Calculated properties

With r2SCAN with spin-orbit coupling, we obtain for monoclinic MnTcF<sub>6</sub> (space group P2/c) a weak moment m<sub>WFM</sub> per magnetic atom of 0.181 Bohr magnetons and a spin canting angle of 2.83 degrees.
Calculations on rhombohedral MnTcO<sub>3</sub> (space group R3c) with r2SCAN with spin-orbit coupling yield a weak moment m<sub>WFM</sub> per magnetic atom of 0.004 Bohr magnetons and a spin canting angle of 0.12 degrees.